Simulation summary

Formula & Symmetry & Case & Functional & DOS near E_F (about ±0.4 eV) [states/eV per atom] \\
\hline
PtCu2Al & I-4m2 & Ge substituting for Al, 1 in 8 & HISS & 0.261 \\